Calculated properties

Within DFT (r2SCAN), Ir4Si5 in P-4c2 is found to have a magnetic moment of 0.00 μB per atom.

Within hybrid DFT (HSE06), CeThO4 in R-3m is found to have a magnetic moment of 0.00 μB per atom.

Within DFT (r2SCAN), MnCoAl2 in P4/mmm is found to have a magnetic moment of 0.63 μB per atom.

orthorhombic ZnGeN₂ in Pca2₁, No. 29 was studied in DFT (r2SCAN), where its magnetic moment equals 0.00 μB per atom.

tetragonal LiVN₂ in I4̄2d, No. 122 was studied in DFT (r2SCAN), where its magnetic moment equals 0.00 μB per atom.

Within DFT (r2SCAN), tetragonal Ca₄CdO₅ in I4/m, No. 87 is found to have a magnetic moment of 0.00 μB per atom.

Within r2SCAN+U, Cu2Ta3NbO11 in C2/c is found to have a magnetic moment of 0.00 μB per atom.

Within DFT (r2SCAN), tetragonal MgZr₃N₄ in I4/mmm, No. 139 is found to have a magnetic moment of 0.00 μB per atom.

hexagonal Lu₂PdSi₃ in P6₃/mmc, No. 194 was studied in DFT (r2SCAN), where its magnetic moment equals 0.00 μB per atom.

Within DFT (r2SCAN), cubic CdHfF₆ in Fm3̄m, No. 225 is found to have a magnetic moment of 0.00 μB per atom.

rhombohedral Ti₂InC in R3̄m, No. 166 was studied in DFT (r2SCAN), where its magnetic moment equals 0.00 μB per atom.

orthorhombic NiPtS₂ in Pmna, No. 53 was studied in r2SCAN+rVV10, where its magnetic moment equals 0.00 μB per atom.

Within r2SCAN+rVV10, cubic Au₃AsS₃ in P4̄3m, No. 215 is found to have a magnetic moment of 0.00 μB per atom.

Within DFT (r2SCAN), trigonal ZnGa₂ON₂ in P3m1, No. 156 is found to have a magnetic moment of 0.00 μB per atom.

Hf3B4N in R-3m was studied in DFT (r2SCAN), where its magnetic moment equals 0.00 μB per atom.

Within DFT (r2SCAN), orthorhombic SrCaMgPd₂ in Pnma, No. 62 is found to have a magnetic moment of 0.00 μB per atom.